Computed values

zero-bias junction of FE Hf0.5Zr0.5O2(001) (Pca2_1) with Ti-terminated TiB2(0001) on both sides, 8 cation planes thick, ordered alloy, AlB2-type TiB2 strained to fit the film, abrupt single-domain model, polarization counted from cubic fluorite, polarized from bottom to top, with one O moved from the film's outermost layer into the electrode at the top interface, one per 79 Å², neutral cell by PBEsol with a finer k-mesh on r²SCAN+rVV10 geometries (remark: the same calculation in r2SCAN+rVV10 missed its lab check; includes a change in the film far from the defect) -> energy to transfer that O atom into the electrode 6.29 eV
short-circuited V(110)/Hf0.5Zr0.5O2(001)/V(110) capacitor with a polar Pca2_1 film, 8 cation planes thick, ordered alloy, bcc V strained to fit the film, abrupt single-domain model, polarization counted from cubic fluorite, polarized from bottom to top, with one O moved from the film's outermost layer into the electrode at the bottom interface, one per 79 Å², neutral cell by r²SCAN+rVV10 (remark: this method missed its lab check) -> energy to transfer that O atom into the electrode 0.75 eV